ZrS₂, I(S) defect in a sheet, 1 in every 24 substituted; DFT (LDA) (remark: doubtful); work function 5.26 eV
CaPtPdGa₂(100) slab in P4/nmm, no. 129, thickness t = 6.1 Å; hybrid DFT (HSE06); work function 3.64 eV
MgSc₃In₂, (10-10) film, ≈9-Å-thick layer, film plane {211} in the underlying cubic frame, outermost In exchanged for Ga; DFT (r2SCAN); work function 3.51 eV
Zr2VS4Te2 in Cm, sheet, 2 layers; rVV10 (remark: doubtful); work function 5.54 eV